Calculated properties

| crystal | symmetry | method | remark | formation energy [eV/atom] |
|---|---|---|---|---|
| Ti₄NiCu₃ | P4mm, No. 99 | GGA-PBEsol | - | -0.20 |
| NbGa | Cmcm | HSE06 hybrid DFT | doubtful: it includes the strain energy of another functional's geometry | -0.43 |
| TaPd₂ | I4/mmm, No. 139 | HSE06 hybrid DFT | doubtful: it includes the strain energy of another functional's geometry | -0.60 |
| Ba₂Bi₂O₂TeS₂ | C2/m, No. 12 | r2SCAN meta-GGA | - | -1.64 |
| BaAs2P | C2/m | GGA-PBEsol | - | -0.65 |
| GaVO4 | P2/c | OFR2 | - | -2.20 |
| NaInGeO₄ | I-4, No. 82 | RPA@r2SCAN | doubtful: it includes the strain energy of another functional's geometry | -1.87 |
| Sr₂Zn₂In₂Cd₃Ga | C2, No. 5 | N12 | - | -0.20 |
| IrPtCuAl | F-43m, No. 216 | r2SCAN meta-GGA | - | -0.58 |
| BaSrCa₂Bi₂O | I4mm, No. 107 | MACE-MPA-0 (machine-learned potential) | - | -1.58 |
| B₃Al₂N₃P₂ | R3m, No. 160 | r2SCAN meta-GGA | - | -0.44 |
| TaNbMoPd | F-43m, No. 216 | MACE-MPA-0 (machine-learned potential) | - | -0.12 |
| MgTaN2 | R-3m | GGA-PBEsol | - | -1.21 |
| Ca2GeSi | Amm2 | optB88-vdW | - | -0.67 |
| Sc₅GaN₆ | P2/m, No. 10 | BLYP | doubtful: it includes the strain energy of another functional's geometry | -1.54 |
| Be₃Zn₃Te₄Se₂ | P1, No. 1 | MACE-MPA-0 (machine-learned potential) | - | -0.49 |